Simulation summary

## amorphous InGaZnO4, O atom (bonded to 2 Ga and 1 Zn at 1.78 to 1.98 Å), defect-free, quenched sample 8
DFT (r2SCAN) results
remark: such values missed their lab check; a learned potential made the glass
nuclear quadrupole coupling constant C_Q of ¹⁷O: 4.35 MHz
quadrupole asymmetry parameter η: 0.56

## dissociation of BH₂N(C(CH₃)(NCH₃))(CH₃)* into BHN(C(CH₃)(NCH₃))(CH₃)* and H* on Ru(101̄5)
harmonic transition-state theory on optB88-vdW//rev-vdW-DF2 results
remark: the same calculation in rev-vdW-DF2 missed its lab check on barriers; a bond is so stretched that an adsorbate may be little more than its pieces
log10 of the site-normalized backward rate constant in s⁻¹ at unit coverages, 300 °C: 7.5

## adsorbed C₂H₄ on Al₃Sc(111) (mixed Al/Sc termination, N precoverage 13.8 nm⁻²), 1.16 nm² cell
r2SCAN+rVV10//rev-vdW-DF2 results
remark: the same calculation in rev-vdW-DF2 missed its lab check on clean surfaces; the surface itself rearranges; the layer rearranges into a lower form than its reference; the layer is metastable
ΔE_ads (negative for stable adsorption): -2.04 eV
E_ads − E_ads(clean surface), positive if weaker: -0.89 eV

## a free-standing (011) film of 6 cation layers cut from polar orthorhombic (Pca21) HfO2, polar axis c, 1×2 cell, with 1 × (O²⁻ added on the positive face and O²⁻ taken off on the negative face) per 74 Å² cell
HSE06 on r2SCAN+rVV10 geometries results
remark: not checked against measurements
surface energy σ (mean of both faces): 1.59 J/m^2
E_rel (reference: bulk monoclinic P21/c): 685.7 meV per cation
parent bulk phase energy with the monoclinic (P21/c) bulk set to zero: 72.4 meV per cation
energy of the modified slab minus that of the bare slab, per pair of charges added to the faces: -1.926 eV
electron potential energy in vacuum outside the positive polar surface minus that outside the negative one: -0.69 eV
change in ionization potential relative to the bare film (from the bulk VBM, averaged over both surfaces): -0.07 eV

## H-terminated Si(110) (except at the reaction site), reaction GeH3SiH3(g) → GeH3* + SiH3* (dissociative adsorption) at two bonded surface atoms (bare Si and bare Si), 1.25 nm² cell
transition-state theory on HSE06-D3(BJ)//r2SCAN+rVV10 with a ωB97M-V cluster correction results
remark: r2SCAN+rVV10 missed its lab check on barriers; a lower path may exist
base-10 logarithm of the forward reaction rate constant (s⁻¹) from the adsorbed complex at 800 °C: 8.1
base-10 logarithm of the forward reaction rate constant (s⁻¹) from the adsorbed complex at 1000 °C: 8.7

## dried amorphous SiO2, with strained, exposed Si and 1.4 free OH per nm², reaction HfCl4 → HfCl3* + Cl* at a full inhibitor layer of aniline (bound by aniline → C6H6N* + H*; 1.4 per nm²), less one molecule per cell,, 1.45 nm² cell
optB88-vdW//r2SCAN+rVV10 results
remark: not checked against measurements; one patch of a glass that a learned potential made; the slab has a lower form
transition-state energy referenced to the reactants at infinite separation: -0.75 eV
activation barrier from the adsorbed state: 0.61 eV
ΔETS = ETS(with inhibitor) − ETS(without inhibitor), best site on each surface: 0.11 eV
E(adsorbed products) − E(separated reactants): -3.11 eV

## MoH2Cp2 adsorbed on Mo(321)
detailed balance with unit sticking on RPBE//rev-vdW-DF2 results
remark: the same calculation in rev-vdW-DF2 missed its lab check on binding energies
log10 of the thermal desorption rate constant k_des in s⁻¹ at 200 °C: -7.2
log10 of the thermal desorption rate constant k_des in s⁻¹ at 300 °C: -2.9
log10 of the thermal desorption rate constant k_des in s⁻¹ at 400 °C: 0.0

## amorphous InGaZnO_x (In/Ga/Zn molar ratio 2/1/2), O atom (bonded to 3 In and 1 Zn; 3.44 Å from the defect) at interstitial H (charge +1; as a hydroxyl; nearest metals In at 2.5 Å, In at 2.7 Å, In at 2.8 Å, Zn at 2.8 Å and In at 2.9 Å)
DFT (r2SCAN) results
remark: not checked against measurements; a learned potential made the glass; includes a lasting rearrangement of the glass; without the cell's charged background, about 0.2 eV higher per unit of positive charge; with the core hole its sign may differ
O 1s BE shift (initial state only) vs. mean O BE of the defect-free film: 0.15 eV
initial-state O 1s core-level binding energy shift relative to the same atom in the defect-free structure: 0.07 eV

## aqueous cleavage of the Si-O bond of SiF-O at a corner of the cage Si4O6, whose other corners bear H (a cluster model of SiO2) by F⁻, 3 further explicit waters, etchant at 1 mol/L, associative path
ωB97M-V/SMD//B3LYP-D4 results
remark: this method missed its lab check; rough, as its top isn't a saddle
electronic part (gas phase) of the Gibbs activation barrier at 25 °C: -17.8 kJ mol⁻¹
implicit solvation contribution to the free energy barrier at 25 °C: -4.9 kJ mol⁻¹
vibrational zero-point term in the activation Gibbs energy at T = 25 °C: 10.5 kJ mol⁻¹
thermal enthalpy term in the activation free energy at 25 °C: 0.1 kJ mol⁻¹
activation entropy term −TΔS‡ at 25 °C: 55.0 kJ mol⁻¹

## amorphous Si₃N₄ with 4.3×10¹⁴ cm⁻² NH₂ and 4.3×10¹⁴ cm⁻² NH, reaction [C4H10O3Si]H* + Hf(NMe2)4 → [C4H10O3Si]Hf(NMe2)3* + HNMe2 (Hf(NMe2)4 = tetrakis(dimethylamido)hafnium) at a full inhibitor layer of butyltrihydroxysilane (bound by Si(nBu)(OH)3 + NH2* → SiC4H11O3* + NH3; 3.4 per nm²), 1.16 nm² cell, gas at 10 Pa
transition-state theory on HSE06-D3(BJ)//r2SCAN+rVV10 results
remark: not checked against measurements; its edge-sharing tetrahedra may be unusually reactive; one patch of a glass that a learned potential made; the slab has a lower form; with estimated vibrations
activation energy of the reaction from the adsorbed state, from the local Arrhenius slope at 250 °C: 0.67 eV
common logarithm of the forward reaction rate coefficient (per second, from the adsorbed state) at 250 °C: 1.9
log10 of the reverse rate constant in s⁻¹ at 250 °C: 4.0
base-10 logarithm of the reactive sticking coefficient, 250 °C: -10.7

## SiF₃* on Si-terminated t-WSi₂(112)
rev-vdW-DF2 results
nearest-neighbor distance from adsorbate Si to surface Si: 2.33 Å
intramolecular F–Si bond length of the adsorbed species: 1.60 Å

## dissociation of adsorbed CH₃N(CH₃)CH₂CHN(CH₃)CH₃ into adsorbed CH₃N(CH₃)CH₂CN(CH₃)CH₃ and H on the Al/Ni-terminated NiAl(110) surface
r2SCAN+rVV10//rev-vdW-DF2 results
remark: the same calculation in rev-vdW-DF2 missed its lab check
reaction barrier measured from the adsorbed reactant: 0.90 eV

## a-TiO₂ slab with 4.1 surface OH per nm², reaction MoCl5 → MoCl4* + Cl* at a full inhibitor layer of butanethiol (bound by BuSH + OH* → C4H9S* + H2O; 2.7 per nm²), less one molecule per cell,, 1.46 nm² cell, gas at 10 Pa
transition-state theory on optB88-vdW//r2SCAN+rVV10 results
remark: not checked against measurements; from a constrained structure, not a true saddle; one patch of a glass that a learned potential made; the product can fall back, so it assumes a further step that takes 1 s; the top may be a constrained point on the way into the layer; with estimated vibrations
log10 of the site-normalized net reaction rate in s⁻¹ at 250 °C, with competing channels neglected: -2.9
log10 of the site-normalized net reaction rate in s⁻¹ at 400 °C, with competing channels neglected: -3.7
log10 of the site-normalized net reaction rate in s⁻¹ at 550 °C, with competing channels neglected: -5.6

## Al3Ti (space group I4/mmm), antisite disorder, D022 structure, long-range order parameter 0.75, where 1 is ordered and 0 random
r2SCAN on PBEsol geometries results
rough proportion of the projected density of states (PDOS) at the Fermi energy due to titanium: 86 %
rough proportion of the projected density of states (PDOS) at the Fermi energy due to aluminum: 14 %

## an O vacancy with added Cl near the interface of orthorhombic Hf0.5Zr0.5O2(100) on amorphous SiO2, 0.3 Å into the orthorhombic Hf0.5Zr0.5O2 from interface 1
HISS results
remark: one site in one model; includes a wider rearrangement of the stack; the same calculation in HSE06 missed its lab check
ε(+3/+1) − E_VBM (orthorhombic Hf₀.₅Zr₀.₅O₂): 1.37 eV
ε(+1/-1) − E_VBM (orthorhombic Hf₀.₅Zr₀.₅O₂): 5.29 eV

## an isolated pair of neutral Zr and Bi atoms, lowest electronic state found, spin-unrestricted
scalar-relativistic Hartree-Fock results
remark: unlike r2SCAN's
number of excess majority-spin electrons at a distance of 1.2 Å: 3
number of excess majority-spin electrons at a distance of 2.2 Å: 3